{"formula": "Co2 Cr1 Zn2", "sg": "#139", "xc": "r²SCAN", "absorption of a small sphere in water (400 to 700 nm) [μm²/μm³]": 8.5, "absorption of a small sphere in water (700 to 1350 nm) [μm²/μm³]": 4.0}
{"formula": "Ag1 Ga2 In2", "sg": "#72", "xc": "r²SCAN", "absorption of a small sphere in water (400 to 700 nm) [μm²/μm³]": 7.8, "absorption of a small sphere in water (700 to 1350 nm) [μm²/μm³]": 1.9}
{"formula": "Y4AlGe8", "sg": "Pmm2", "xc": "r²SCAN", "absorption of a small sphere in water (400 to 700 nm) [μm²/μm³]": 15, "absorption of a small sphere in water (700 to 1350 nm) [μm²/μm³]": 4.0}
{"formula": "filled beta-Mn-type Mo3Ni2N", "xc": "r²SCAN", "absorption of a small sphere in water (400 to 700 nm) [μm²/μm³]": 9.2, "absorption of a small sphere in water (700 to 1350 nm) [μm²/μm³]": 2.8}
{"formula": "In1 S4 Sc8", "sg": "#87", "xc": "r²SCAN", "absorption of a small sphere in water (400 to 700 nm) [μm²/μm³]": 21, "absorption of a small sphere in water (700 to 1350 nm) [μm²/μm³]": 8.0}
{"formula": "Ca2 Ge3 In1 Pt2", "sg": "#8", "xc": "r²SCAN", "absorption of a small sphere in water (400 to 700 nm) [μm²/μm³]": 17, "absorption of a small sphere in water (700 to 1350 nm) [μm²/μm³]": 7.8}
{"formula": "Sr4Au5Ge2", "sg": "P2/m", "xc": "r²SCAN", "absorption of a small sphere in water (400 to 700 nm) [μm²/μm³]": 22, "absorption of a small sphere in water (700 to 1350 nm) [μm²/μm³]": 9.6}
{"formula": "BaSr2In9", "sg": "R-3m", "xc": "r²SCAN", "absorption of a small sphere in water (400 to 700 nm) [μm²/μm³]": 14, "absorption of a small sphere in water (700 to 1350 nm) [μm²/μm³]": 3.2}